DFT results

Calculations on a (010) slab of monoclinic In3AuSn (No. 8) (slab thickness = 5.2 Å) with MACE-MPA-0 (machine-learned potential) yield a γ_surf of 0.44 J/m².
Calculations on the (110) surface of antifluorite Li2S (Fm-3m) (6.1 Å film) with DFT-PBEsol yield an electron affinity (EA) of 2.20 eV.